DFT results

At the rev-vdW-DF2 level, the reaction Ir(EtCp)(cod)* → Ir(cyclo[C(CHCH3)CHCHCHCH])(cod)* + H* on Ir(211) precovered with 7.7 CO per nm² (1.82 nm² cell, cod: 1,5-cyclooctadiene) (remark: this method missed its lab check on clean surfaces' barriers) shows an energy barrier for the surface reaction from the adsorbed initial state of 0.61 eV.